Computed values

With PET-MAD-S 1.6 (machine-learned potential), we obtain for Se substituting for Pt in PtTe in R-3m (1 in 14) (remark: doubtful: it includes the strain energy of another functional's geometry) a substitution energy of 1.04 eV. With r2SCAN, we obtain for NiPO₄ (nickel(III) phosphate) in I4₁md a volume of 8.5 Å³/atom. Calculations on Fe₃CoPt₄(110) surface in P4/mmm (7.6 Å thick film) with WC yield a work function of 4.75 eV. Calculations on BaSrMgIn(110) surface in F-43m (8.8 Å thick film) with r2SCAN (remark: doubtful) yield a density of states within about 0.2 eV of the Fermi level of 0.879 states/eV per atom.